Calculated properties

| Crystal | Case | Theory | Result |
|---|---|---|---|
| gaseous Sn(iPr)(NMe2) | name: (dimethylamido)(isopropyl)tin | ωB97X-D3(BJ) | center–ligand internuclear distance R(Sn–C) 2.200 angstrom; d(Sn–N) 2.023 angstrom; ∠C–Sn–N 98 deg |
| gaseous Sn(iPr)4 | - | PBE0-D3(BJ) | coordination bond length Sn-C, central atom to ligand 2.178 angstrom; intrinsic atomic orbital charge on the central Sn 1.03 e; Bader partial charge on the Sn centre 1.51 e |
| gaseous Sn(iPr)(NMe2)2⁺ | singlet, cation of: bis(dimethylamido)(isopropyl)tin | ωB97X-D3(BJ) | center–ligand internuclear distance R(Sn–C) 2.126 angstrom; center–ligand internuclear distance R(Sn–N) 1.942 angstrom; ∠C–Sn–N 122 deg; θ(N–Sn–N) 116 deg |
| gaseous SnMe3Cl | name: chlorotrimethyltin | ωB97X-D3(BJ) | center–ligand internuclear distance R(Sn–C) 2.121 angstrom; d(Sn–Cl) 2.348 angstrom; θ(C–Sn–C) 114 deg; ∠C–Sn–Cl 105 deg |
| gaseous SnMe3(GeH3) | name: (germyl)trimethyltin | ωB97X-D3(BJ) | center–ligand internuclear distance R(Sn–C) 2.136 angstrom; d(Sn–Ge) 2.567 angstrom; θ(C–Sn–C) 109 deg; ∠C–Sn–Ge 110 deg |
| gaseous SnMeCl⁺ | doublet, cation of: chloro(methyl)tin | ωB97X-D3(BJ) | d(Sn–C) 2.223 angstrom; d(Sn–Cl) 2.260 angstrom; ∠C–Sn–Cl 109 deg |
| gaseous SnMe3(SMe) | - | PBE0-D3(BJ) | coordination bond length Sn-C, central atom to ligand 2.145 angstrom; coordination bond length Sn-S, central atom to ligand 2.415 angstrom; intrinsic atomic orbital charge on the central Sn 1.13 e; Bader partial charge on the Sn centre 1.61 e |
| gaseous Sn(dmp)2 | dmp: 3-dimethylaminopropyl | PBE0-D3(BJ) | coordination bond length Sn-C, central atom to ligand 2.241 angstrom; shortest Sn-N distance, centre to ligand 2.609 angstrom; longest Sn-N bond length, centre to ligand 2.637 angstrom; intrinsic atomic orbital charge on the central Sn 0.38 e; Bader partial charge on the Sn centre 0.85 e |